- InGaZnO<sub>4</sub> (amorphous, low density, 5.24 g/cm³), O atom (neighbours Zn at 1.97 Å (which has 4 O), Zn at 1.99 Å (4 O), In at 2.15 Å (4 O), In at 2.20 Å (6 O); 2.56 Å from the defect) at an O vacancy holding one H (charge +1; as H on metal; the missing O was bonded to 2 In and 1 Zn; nearest metals In at 2.0 Å, In at 2.1 Å, Zn at 2.2 Å, Zn at 3.1 Å and Ga at 3.2 Å): LAK ΔSCF on r2SCAN geometries (remark: not checked against measurements; a learned potential made the glass; without the cell's charged background, about 0.2 eV higher per unit of positive charge) core-electron binding energy shift ΔCEBE of O 1s from the O mean in the defect-free film 0.08 eV
- 2D NbOCl<sub>2</sub> (monolayer, NbOI<sub>2</sub> prototype), biaxially strained by +4%, initialized in a polar state and then relaxed: DFT (r2SCAN) (remark: not checked against measurements) 2D stress along the metal-oxygen chain axis (positive if tensile) 3.12 N/m, 2D stress along the halogen-bridged axis (positive if tensile) 2.90 N/m
- In-substituted h-BN monolayer with an adjacent V_N, In on the B sublattice, free-standing: rev-vdW-DF2 (remark: depends on the cell's size; not checked against measurements) complex binding energy (energy released on pairing) for neutral defects 4.90 eV
- α-cristobalite SiO2(101) with 2.4 OSiMe3 and 2.4 OH per nm², C atom (in a molecule with no bond to the surface; bonded to 2 H, O and C) of intact adsorbed EtOH, coverage 0.61 per nm²: PBEsol ΔSCF on r2SCAN+rVV10 geometries (remark: its lab check passed, but had no case like this; one of several forms of this termination) C 1s binding energy (referenced to the vacuum level of the adsorbate-free surface, calibrated to one measured line) 291.19 eV
- gaseous Mo(SiCl3)Cl3: ωB97M-V//ωB97X-D3(BJ) (remark: the singlet is spin-contaminated, so the true gap may be twice this) relative energy of the singlet (triplet taken as zero) 37.6 kJ mol⁻¹
- Hf(NEtMe)4 adsorbed on bare AlN(10-10), non-dissociative adsorption, θ = 0.59 nm⁻²: RPBE-D3//r2SCAN+rVV10 (remark: not checked against measurements; partly dissociated, with a bond stretched by over 18%; at best metastable, as a reacted form is lower in r2SCAN+rVV10) energy of adsorption, negative when adsorption is favorable -4.93 eV
- SiH<sub>4</sub> on the TiN(111) surface passivated by a complete layer of NH where the next N layer would be, non-dissociative adsorption, θ = 1.08 nm⁻²: rev-vdW-DF2 (remark: not checked against measurements; an idealized termination) energy of adsorption, negative when adsorption is favorable -0.20 eV
- amorphous phase of In-Ga-Zn-O with 2:1:3 cation stoichiometry, Zn atom (bonded to 4 O; 3.70 Å from the defect) at an O vacancy holding one H (charge -1; as H on metal; the missing O was bonded to 1 In, 1 Ga and 2 Zn; nearest metals In at 1.9 Å, Ga at 1.9 Å, Zn at 2.4 Å, Zn at 2.4 Å and Zn at 3.4 Å): DFT (r2SCAN) (remark: not checked against measurements; a learned potential made the glass; it may ionize in a larger cell; metals trap two of the electrons, and in HSE06 such forms are almost never as stable as charge +1; without the cell's charged background, about 0.2 eV higher per unit of positive charge; with the core hole its sign may differ) initial-state Zn 1s core-level binding energy shift relative to the Zn average in the defect-free film -0.21 eV, Zn 1s binding energy shift without final-state effects, relative to the same atom in the absence of the defect -0.25 eV
- gas-phase reaction Ir(CH2CHCHCH2)Cp → Ir(CH2CHCHCH)Cp + H: a collision-limit estimate on ωB97M(2)//PBE0-D3(BJ) with Lindemann falloff (remark: not checked against measurements) log10 of the upper-bound first-order rate constant (s⁻¹) at 300 °C under 100 Pa of N<sub>2</sub> -20.4
- W3Ni2N (space group P4132), r2SCAN structure: PBEsol + Boltzmann transport with a constant mean free path (remark: the same calculation in r2SCAN missed its lab check) ordinary low-field Hall coefficient R<sub>H</sub> at 295 K (negative for electrons) 1.73 ×10⁻¹⁰ m³/C
- Σ29 (520)[001] symmetric tilt grain boundary in CsCl-type RuAl: DFT (r2SCAN) (remark: a lower structure may exist) radius of the largest empty sphere, measured to the nearest atom center 2.15 Å
- reaction Mo(CH2CHCH2)Cp(CO)2* → Mo(CH2CHCH2)Cp(CO)* + CO* on Mo(110) precovered with 11.4 H per nm², lateral cell area: 1.75 nm²: rev-vdW-DF2 (remark: this method missed its lab check on clean surfaces' barriers; no saddle, as the path falls straight to the products) top of the proposed energy profile, with the gas-phase reactant as the zero of energy -3.17 eV
- (001) silicon with HfO<sub>2</sub> over an interlayer of SiO<sub>2</sub>, Si atom (bonded to 4 O at 1.60 to 1.68 Å; 2.6 Å into the amorphous SiO2 from the SiO2/HfO2 interface nearest the channel's lower face) in a stack: hybrid DFT (HSE06) (remark: one small model of the interface) IAO partial charge on Si in the ground state 1.83 e
- Re on W's site in free-standing monolayer 2H-WTe2: dielectric-dependent range-separated hybrid r2SCAN highest stable charge state 1 e, lowest thermodynamically stable charge state -1 e
- 4H-SiC (space group P63mc), O on C's site next to a vacancy of Si, in its lowest form at each charge: hybrid DFT (HSE06) (remark: not checked against measurements) minimum eigenvalue of the elastic dipole tensor P(q = -1), electron chemical potential at the VBM (positive for a defect that expands the host) -5.2 eV, intermediate principal value of the elastic dipole tensor (positive = expansive) for charge state -1, Fermi level at the VBM 0.8 eV, P<sub>max</sub>(q = -1, E<sub>F</sub> = E<sub>VBM</sub>), largest eigenvalue of the elastic dipole tensor (positive = expansion) 4.4 eV
- initially bare bixbyite In<sub>2</sub>O<sub>3</sub>(111) surface after replacement of 6.8 O/nm² with Br (2 Br per O replaced), reaction O(surface) + Br2(g) → 2 Br(surface) + 1/2 O2(g), A = 1.78 nm² per surface cell: r2SCAN+rVV10 (remark: not checked against measurements; a rebuilt layer, which a real surface needn't reach) mean ΔE<sub>rxn</sub> from zero up to this coverage -0.39 eV